alpha-aluminum oxide, Pt-for-Al substitution, charge +2, spin 1/2, about C1 symmetry, nucleus: O with 3 Al at 1.92 to 2.11 Å and 1 Pt at 1.95 Å, 1.95 Å from the atom with the most spin | PBEsol on HSE06 geometries | isotropic ¹⁷O hyperfine coupling a: -1.30 MHz | axial ¹⁷O hyperfine coupling b (A∥ = a + 2b): -8.53 MHz | quadrupole coupling eQVzz/h of ¹⁷O: -5.37 MHz | net spin on the atom (in its Voronoi cell): 0.048 electrons
B adatom on Pd(111) | transition-state theory on RPBE with PBEsol's prefactor (remark: the same calculation in r2SCAN+rVV10 missed its lab check on barriers; the slab's magnetism may be an artefact) | rate per path of hopping in the easiest direction (25 °C): 6.9e+07 s⁻¹ | rate per path of hopping in the easiest direction (100 °C): 7.7e+08 s⁻¹ | rate per path of hopping in the easiest direction (250 °C): 1.2e+10 s⁻¹ | rate per path of hopping in the easiest direction (400 °C): 5.7e+10 s⁻¹
a-Si3N4 surface model with 4.3 NH2 sites and 4.3 NH sites per nm², etch step (*N)2(*NH)Si(NH2) + H2O(g) → (*N)2(*NH)Si(OH) + NH3(g) (H2O replacing NH2), at the Si that starts bonded to N at 1.71, N at 1.71, N at 1.81 and N at 1.85 Å, whose 1.71 Å bond breaks, 1.16 nm² cell | HSE06-D3(BJ)//r2SCAN+rVV10 (remark: not checked against measurements; one patch of a glass that a learned potential made; one site of one small amorphous model; the surface is metastable, as it has a lower form) | adsorption energy before reaction (negative if bound): -0.69 eV
gas-phase dissociative ionization e⁻ + Nb(O)H(OiPr)2 → NbH(OiPr)2 + O⁺ + 2 e⁻ | PBE0-D3(BJ)//ωB97X-D3(BJ) (remark: not checked against measurements) | thermochemical threshold energy at 0 K: 21.25 eV
monoclinic gallium(III) oxide, Li-for-Ga substitution next to H in an interstitial position, on the Ga site with 4 O neighbours at a mean 1.84 Å, net spin 1 μB at charge 0 and 0 μB at charge -1 | r2SCAN (remark: the host also self-traps holes; such energies were too low in their lab check) | vertical photoionization energy (hole release from charge 0): 1.75 eV
a-InGaZnO (In:Ga:Zn = 1:2:1), Ga atom (bonded to 5 O; 2.79 Å from the defect) at interstitial H (charge -1; as a hydroxyl; nearest metals Ga at 2.5 Å, Ga at 2.5 Å, Ga at 2.8 Å, In at 2.8 Å and In at 3.0 Å) | r2SCAN (remark: such values missed their lab check; a learned potential made the glass; it may ionize in a larger cell; metals trap two of the electrons, and in HSE06 such forms are almost never as stable as charge +1; includes a lasting rearrangement of the glass; the sign means little, as η is near 1) | quadrupole coupling C_Q of ⁷¹Ga: -36.7 MHz | field-gradient asymmetry η: 0.99
zinc-blende ZnSe [F-43m], Ge on Zn's site, in its lowest form at each charge | r2SCAN (remark: not checked against measurements) | transition level above valence band (+1/0): 0.93 eV | pressure coefficient of the transition level's height above the valence band (+1/0): 21 meV/GPa | pressure coefficient of the transition level's depth below the conduction band (+1/0): 45 meV/GPa
rhodium metal [Fm-3m], step kink (step edge ∥ [011]) on the (100) surface, unreconstructed, from the vicinal (11 -2 1) surface with kinks 8.0 Å apart and terraces 9.8 Å wide | LDA on rescaled PBEsol geometries (remark: the same calculation in r2SCAN+rVV10 missed its lab check; not converged with the slab's thickness or the k-mesh) | kink formation energy: 243 meV | mean distance between thermal kinks (estimated at 25 °C for independent kinks): 1700 nm | mean distance between thermal kinks (estimated at 200 °C for independent kinks): 52 nm | mean distance between thermal kinks (estimated at 400 °C for independent kinks): 9.1 nm
subsurface interstitial F under the Ru/Si-terminated CsCl-type RuSi(110) surface, the most weakly bound atom of an adsorbed layer of 9.6 F atoms/nm² (7 per cell), with the others left on the surface, most stable site 2.15 to 4.3 Å deep | RPBE on rescaled rev-vdW-DF2 geometries (remark: the same calculation in rev-vdW-DF2 missed its lab check on pure metals; reference state: metastable, as a structure with another adatom moved lies lower) | energy relative to F on the surface: 3.61 eV
diffusion of the pair of substitutional W and a vacancy on Cu sites in bulk θ-CuAl2 | PBEsol (remark: not checked against measurements; the defect's lowest form includes an antisite, and might come apart; a path might leave an antisite behind) | migration barrier: 0.85 eV
AlN:Y (layered hexagonal, planarity enforced, 16.7% of all cation sites, alternate (0001) planes doped), stress-free, Al40Y8N48 cell | r2SCAN+rVV10 | volume per cation site: 21.97 Å³ | c/a ratio: 1.279
single interstitial Rh atom in a-Ga2O3, charge +2, Fermi level at mid-gap, mean over cells' lowest sites | PBEsol on r2SCAN geometries (remark: not checked against measurements; a learned potential made the glass) | solution energy (against bulk Rh): 0.75 eV | solution energy (against a free Rh atom): -5.92 eV